DFT results

neutral He atom interacting with a neutral Xe atom in vacuum, lowest electronic state found, spin-unrestricted | scalar-relativistic LDA (remark: unlike r2SCAN's) | N↑ − N↓ at 0.125 Å separation: 0.00
neutral H atom interacting with a neutral Ir atom in vacuum, lowest electronic state found, spin-unrestricted | scalar-relativistic r²SCAN | N↑ − N↓ at 0.3 Å separation: 2 | N↑ − N↓ at 0.35 Å separation: 2 | N↑ − N↓ at 0.4 Å separation: 2 | N↑ − N↓ at 0.45 Å separation: 2 | N↑ − N↓ at 0.5 Å separation: 2 | N↑ − N↓ at 0.9 Å separation: 2
neutral Y atom interacting with a neutral La atom in vacuum, lowest electronic state found, spin-unrestricted | scalar-relativistic Hartree-Fock (remark: unlike r2SCAN's) | N↑ − N↓ at 0.45 Å separation: 2 | N↑ − N↓ at 2 Å separation: 6 | N↑ − N↓ at 2.2 Å separation: 6 | N↑ − N↓ at 2.4 Å separation: 6
an isolated pair of neutral Kr and Ag atoms, lowest electronic state found, spin-unrestricted | scalar-relativistic Hartree-Fock (remark: unlike r2SCAN's) | N↑ − N↓ at 0.4 Å separation: 3
neutral Al atom interacting with a neutral Y atom in vacuum, lowest electronic state found, spin-unrestricted | scalar-relativistic r²SCAN | N↑ − N↓ at 1.8 Å separation: 0.00 | N↑ − N↓ at 2 Å separation: 2 | N↑ − N↓ at 2.2 Å separation: 2
an isolated pair of neutral Y and Ba atoms, lowest electronic state found, spin-unrestricted | scalar-relativistic MP2 (remark: less sure, as one determinant describes the pair poorly; unlike r2SCAN's) | N↑ − N↓ at 2.2 Å separation: 1 | N↑ − N↓ at 2.4 Å separation: 1
neutral K atom interacting with a neutral Os atom in vacuum, lowest electronic state found, spin-unrestricted | scalar-relativistic Hartree-Fock (remark: unlike r2SCAN's) | N↑ − N↓ at 1.8 Å separation: 3
an isolated pair of neutral Ga atoms, lowest electronic state found, spin-unrestricted | scalar-relativistic Hartree-Fock (remark: unlike r2SCAN's) | N↑ − N↓ at 0.5 Å separation: 2 | N↑ − N↓ at 0.8 Å separation: 2
neutral Sr atom interacting with a neutral Ir atom in vacuum, lowest electronic state found, spin-unrestricted | scalar-relativistic r²SCAN | N↑ − N↓ at 1.4 Å separation: 1 | N↑ − N↓ at 1.5 Å separation: 1 | N↑ − N↓ at 1.6 Å separation: 1 | N↑ − N↓ at 1.8 Å separation: 1 | N↑ − N↓ at 2 Å separation: 1 | N↑ − N↓ at 2.2 Å separation: 1
an isolated pair of neutral Zn and Sr atoms, lowest electronic state found, spin-unrestricted | scalar-relativistic r²SCAN | N↑ − N↓ at 0.25 Å separation: 2 | N↑ − N↓ at 0.3 Å separation: 0.00 | N↑ − N↓ at 0.35 Å separation: 0.00 | N↑ − N↓ at 0.4 Å separation: 0.00 | N↑ − N↓ at 0.45 Å separation: 0.00 | N↑ − N↓ at 0.5 Å separation: 0.00
neutral Nb atom interacting with a neutral Mo atom in vacuum, lowest electronic state found, spin-unrestricted | scalar-relativistic r²SCAN (remark: spin-contaminated, so the true ground state's may differ) | N↑ − N↓ at 0.4 Å separation: 1 | N↑ − N↓ at 0.45 Å separation: 1 | N↑ − N↓ at 2 Å separation: 1
an isolated pair of neutral Se and Mo atoms, lowest electronic state found, spin-unrestricted | scalar-relativistic Hartree-Fock (remark: unlike r2SCAN's) | N↑ − N↓ at 0.3 Å separation: 2 | N↑ − N↓ at 0.6 Å separation: 2 | N↑ − N↓ at 0.8 Å separation: 2 | N↑ − N↓ at 0.9 Å separation: 2 | N↑ − N↓ at 1 Å separation: 2 | N↑ − N↓ at 1.1 Å separation: 2
neutral Sc atom interacting with a neutral Lu atom in vacuum, lowest electronic state found, spin-unrestricted | scalar-relativistic r²SCAN | N↑ − N↓ at 2.2 Å separation: 4 | N↑ − N↓ at 2.4 Å separation: 4
neutral Si atom interacting with a neutral V atom in vacuum, lowest electronic state found, spin-unrestricted | scalar-relativistic LDA (remark: unlike r2SCAN's) | N↑ − N↓ at 0.35 Å separation: 1 | N↑ − N↓ at 0.7 Å separation: 1 | N↑ − N↓ at 0.8 Å separation: 1
an isolated pair of neutral Rh and Sb atoms, lowest electronic state found, spin-unrestricted | scalar-relativistic PBE0 (remark: unlike r2SCAN's) | N↑ − N↓ at 0.5 Å separation: 6 | N↑ − N↓ at 0.6 Å separation: 2 | N↑ − N↓ at 2.2 Å separation: 2
neutral P atom interacting with a neutral K atom in vacuum, lowest electronic state found, spin-unrestricted | scalar-relativistic MP2 (remark: unlike r2SCAN's) | N↑ − N↓ at 0.7 Å separation: 0.00
neutral As atom interacting with a neutral Nb atom in vacuum, lowest electronic state found, spin-unrestricted | scalar-relativistic ωB97M-V (remark: unlike r2SCAN's) | N↑ − N↓ at 1.1 Å separation: 0.00 | N↑ − N↓ at 1.5 Å separation: 2
an isolated pair of neutral Na and Os atoms, lowest electronic state found, spin-unrestricted | scalar-relativistic r²SCAN | N↑ − N↓ at 1.2 Å separation: 1 | N↑ − N↓ at 1.3 Å separation: 1 | N↑ − N↓ at 1.4 Å separation: 1 | N↑ − N↓ at 1.5 Å separation: 1 | N↑ − N↓ at 1.6 Å separation: 1 | N↑ − N↓ at 1.8 Å separation: 3
an isolated pair of neutral Ar and Ta atoms, lowest electronic state found, spin-unrestricted | scalar-relativistic PBE0 (remark: unlike r2SCAN's) | N↑ − N↓ at 2.2 Å separation: 3
an isolated pair of neutral Na and Ar atoms, lowest electronic state found, spin-unrestricted | scalar-relativistic r²SCAN | N↑ − N↓ at 1.8 Å separation: 1 | N↑ − N↓ at 2 Å separation: 1 | N↑ − N↓ at 2.2 Å separation: 1 | N↑ − N↓ at 2.4 Å separation: 1 | N↑ − N↓ at 2.6 Å separation: 1 | N↑ − N↓ at 2.8 Å separation: 1
homonuclear pair of neutral technetium atoms in isolation, lowest electronic state found, spin-unrestricted | scalar-relativistic Hartree-Fock (remark: unlike r2SCAN's) | N↑ − N↓ at 0.4 Å separation: 4 | N↑ − N↓ at 0.45 Å separation: 2 | N↑ − N↓ at 0.8 Å separation: 4 | N↑ − N↓ at 1 Å separation: 4 | N↑ − N↓ at 1.1 Å separation: 4 | N↑ − N↓ at 1.6 Å separation: 0.00
an isolated pair of neutral F and Pb atoms, lowest electronic state found, spin-unrestricted | scalar-relativistic CCSD(T) (remark: unlike r2SCAN's) | N↑ − N↓ at 0.35 Å separation: 3 | N↑ − N↓ at 0.9 Å separation: 1
neutral Sr atom interacting with a neutral Te atom in vacuum, lowest electronic state found, spin-unrestricted | scalar-relativistic r²SCAN (remark: spin-contaminated, so the true ground state's may differ) | N↑ − N↓ at 0.45 Å separation: 0.00
neutral Na atom interacting with a neutral W atom in vacuum, lowest electronic state found, spin-unrestricted | scalar-relativistic r²SCAN | N↑ − N↓ at 0.25 Å separation: 1 | N↑ − N↓ at 0.3 Å separation: 3 | N↑ − N↓ at 0.35 Å separation: 3 | N↑ − N↓ at 0.4 Å separation: 3 | N↑ − N↓ at 0.45 Å separation: 3 | N↑ − N↓ at 0.5 Å separation: 3
homonuclear pair of neutral nickel atoms in isolation, lowest electronic state found, spin-unrestricted | scalar-relativistic r²SCAN | N↑ − N↓ at 0.8 Å separation: 4 | N↑ − N↓ at 0.9 Å separation: 4 | N↑ − N↓ at 1 Å separation: 4 | N↑ − N↓ at 1.1 Å separation: 2 | N↑ − N↓ at 1.2 Å separation: 2 | N↑ − N↓ at 1.3 Å separation: 2
neutral Mg atom interacting with a neutral Al atom in vacuum, lowest electronic state found, spin-unrestricted | scalar-relativistic PBE0 (remark: unlike r2SCAN's) | N↑ − N↓ at 2 Å separation: 1
neutral Mn atom interacting with a neutral Zr atom in vacuum, lowest electronic state found, spin-unrestricted | scalar-relativistic r²SCAN (remark: spin-contaminated, so the true ground state's may differ) | N↑ − N↓ at 1.8 Å separation: 1 | N↑ − N↓ at 2 Å separation: 1
neutral Ir atom interacting with a neutral Hg atom in vacuum, lowest electronic state found, spin-unrestricted | scalar-relativistic r²SCAN | N↑ − N↓ at 2 Å separation: 1 | N↑ − N↓ at 2.2 Å separation: 3 | N↑ − N↓ at 2.4 Å separation: 3 | N↑ − N↓ at 2.6 Å separation: 3
neutral Ca atom interacting with a neutral Ag atom in vacuum, lowest electronic state found, spin-unrestricted | scalar-relativistic Hartree-Fock (remark: unlike r2SCAN's) | N↑ − N↓ at 0.45 Å separation: 3
an isolated pair of neutral Be and Y atoms, lowest electronic state found, spin-unrestricted | scalar-relativistic r²SCAN | N↑ − N↓ at 1.4 Å separation: 1 | N↑ − N↓ at 1.5 Å separation: 1 | N↑ − N↓ at 1.6 Å separation: 1 | N↑ − N↓ at 1.8 Å separation: 1 | N↑ − N↓ at 2 Å separation: 3 | N↑ − N↓ at 2.2 Å separation: 3
an isolated pair of neutral Hg and Bi atoms, lowest electronic state found, spin-unrestricted | scalar-relativistic ωB97M-V (remark: unlike r2SCAN's) | N↑ − N↓ at 2.4 Å separation: 1
neutral Ru atom interacting with a neutral Bi atom in vacuum, lowest electronic state found, spin-unrestricted | scalar-relativistic r²SCAN (remark: spin-contaminated, so the true ground state's may differ) | N↑ − N↓ at 2.2 Å separation: 1 | N↑ − N↓ at 2.4 Å separation: 1